We ran r²SCAN-L on cubic Ba2LaO6Sb (Fm-3m) and found that its V/N is 16.3 Å³/atom.
We ran PET-OMat-S (machine-learned potential) on Ta3Si (Pm-3m) and found that its V/N is 17.0 Å³/atom.